First-principles data

crystal  space group  case  method  remark  result
zinc-blende InSb  F-43m  Sn on In's site, in the growth that favours it most, with chemical potentials relative to the elements of -0.01 eV for Sn and -0.41 eV for In  r2SCAN+rVV10 with HSE06 band edges + a hydrogenic model with r2SCAN's band mass  an unsure finite-size correction; not checked against measurements  energy of formation for net charge 0 with the electron chemical potential at the VBM 0.14 eV
YAG (Al5Y3O12)  -  B on the O site (BO), under the most favourable growth conditions for the dopant, Δμ_B = -0.37 eV and Δμ_O = -5.5 eV relative to the elemental phases  r2SCAN with HSE06 band edges  not checked against measurements  energy of formation for net charge +2 with the electron chemical potential at the VBM -3.33 eV; energy of formation for net charge 0 with the electron chemical potential at the VBM 5.44 eV; energy of formation for net charge -1 with the electron chemical potential at the VBM 10.05 eV; energy of formation for net charge -2 with the electron chemical potential at the VBM 15.62 eV
h-BN  P63/mmc  interstitial Pd, in the growth that favours it most, with chemical potentials relative to the elements of 0 eV for Pd  r2SCAN+rVV10 with HSE06 band edges  a lower state may be missing; an unsure finite-size correction; not checked against measurements  energy of formation for net charge +2 with the electron chemical potential at the VBM 1.28 eV
diamond cubic Si  -  H at a substitutional site (HSi), Δμ_i = 0 for all elements, relative to the elemental phases  DFT-HSE06  not converged with the cell's size; not checked against measurements  energy of formation for net charge +1 with the electron chemical potential at the VBM 3.31 eV
sinoite (Si2ON2)  -  Co interstitial defect (Co_{i}), growth conditions chosen to minimise the dopant's formation energy, Co chemical potential 0 eV referenced to the element  r2SCAN with HSE06 band edges  a lower state may be missing; not checked against measurements  energy of formation for net charge +1 with the electron chemical potential at the VBM -0.16 eV; energy of formation for net charge 0 with the electron chemical potential at the VBM 4.27 eV; energy of formation for net charge -1 with the electron chemical potential at the VBM 8.76 eV; energy of formation for net charge -2 with the electron chemical potential at the VBM 14.05 eV; midgap formation energy 3.15 eV
alpha-Si3N4  P31c  Na on Si's site, on the 6c site with 4 N neighbours at a mean 1.74 Å, in the growth that favours it most, with chemical potentials relative to the elements of -0.99 eV for Na and -1.6 eV for Si  r2SCAN with HSE06 band edges  not converged with the cell's size; an unsure finite-size correction; not checked against measurements  energy of formation for net charge +3 with the electron chemical potential at the VBM 5.30 eV; energy of formation for net charge -3 with the electron chemical potential at the VBM 14.92 eV
ferroelectric NbLiO3  No. 161  Al on the Li site (AlLi), under the most favourable growth conditions for the dopant, Δμ_Al = -2.98 eV and Δμ_Li = -1.97 eV relative to the elemental phases  r2SCAN with HSE06 band edges + a polaron self-interaction correction  not checked against measurements  energy of formation for net charge +1 with the electron chemical potential at the VBM -3.10 eV
2H-WSe2  -  Sc on the W site (ScW), under the most favourable growth conditions for the dopant, Δμ_Sc = -4.95 eV and Δμ_W = -1.83 eV relative to the elemental phases  r2SCAN+rVV10 with HSE06 band edges  the defect may not keep this charge in a larger cell; not checked against measurements  energy of formation for net charge +1 with the electron chemical potential at the VBM 2.70 eV
zinc-blende AlSb  -  H interstitial defect (H_{i}), growth conditions chosen to minimise the dopant's formation energy, H chemical potential -0.71 eV referenced to the element  r2SCAN+rVV10 with HSE06 band edges  not checked against measurements  energy of formation for net charge +1 with the electron chemical potential at the VBM 1.33 eV; energy of formation for net charge 0 with the electron chemical potential at the VBM 2.49 eV; energy of formation for net charge -1 with the electron chemical potential at the VBM 2.65 eV; midgap formation energy 1.77 eV
A-type La2O3  -  Pd on the La site (PdLa), under the most favourable growth conditions for the dopant, Δμ_Pd = -0.51 eV and Δμ_La = -7.53 eV relative to the elemental phases  r2SCAN with HSE06 band edges  not checked against measurements  energy of formation for net charge -3 with the electron chemical potential at the VBM 10.10 eV; midgap formation energy 0.91 eV
cubic TiSrO3  -  La on the Sr site (LaSr), under the most favourable growth conditions for the dopant, Δμ_La = -3.52 eV and Δμ_Sr = -2.71 eV relative to the elemental phases  r2SCAN with HSE06 band edges + a hydrogenic model with r2SCAN's band mass  not checked against measurements  energy of formation for net charge 0 with the electron chemical potential at the VBM -0.06 eV
2H-MoS2  P63/mmc  Ag on Mo's site, in the growth that favours it most, with chemical potentials relative to the elements of -0.12 eV for Ag and -2.82 eV for Mo  r2SCAN+rVV10 with HSE06 band edges  the defect may not keep this charge in a larger cell; not checked against measurements  energy of formation for net charge -4 with the electron chemical potential at the VBM 9.70 eV
hafnium zirconium oxide (HfZrO4)  No. 2  Er on the Zr site (ErZr), alloy with ordered site occupancies, growth conditions best suited to forming the defect, μ_Er − μ_Er(elemental) = -8.1 eV, μ_Zr − μ_Zr(elemental) = -9.04 eV  r2SCAN with HSE06 band edges  the guest's 4f shell is frozen; not checked against measurements  energy of formation for net charge +1 with the electron chemical potential at the VBM 1.17 eV; energy of formation for net charge -1 with the electron chemical potential at the VBM 2.62 eV; midgap formation energy -0.07 eV
wurtzite GaN  No. 186  Si on the N site (SiN), Δμ_i = 0 for all elements, relative to the elemental phases  DFT-HSE06  an unsure finite-size correction; not checked against measurements  energy of formation for net charge +5 with the electron chemical potential at the VBM 1.77 eV
hexagonal CdSe  -  Co on the Cd site (CoCd), under the most favourable growth conditions for the dopant, Δμ_Co = 0 eV and Δμ_Cd = -0.82 eV relative to the elemental phases  r2SCAN+rVV10 with HSE06 band edges  not checked against measurements  energy of formation for net charge +1 with the electron chemical potential at the VBM 0.21 eV; energy of formation for net charge 0 with the electron chemical potential at the VBM 0.24 eV; energy of formation for net charge -1 with the electron chemical potential at the VBM 2.32 eV; midgap formation energy 0.24 eV
zirconium oxide (ZrO2)  No. 29  vanadium on the Zr site, under the most favourable growth conditions for the dopant, Δμ_V = -4.01 eV and Δμ_Zr = -7.29 eV relative to the elemental phases  r2SCAN with HSE06 band edges  not checked against measurements  energy of formation for net charge +1 with the electron chemical potential at the VBM -1.37 eV; energy of formation for net charge 0 with the electron chemical potential at the VBM 0.87 eV; energy of formation for net charge -1 with the electron chemical potential at the VBM 3.66 eV; energy of formation for net charge -2 with the electron chemical potential at the VBM 8.04 eV; midgap formation energy 0.87 eV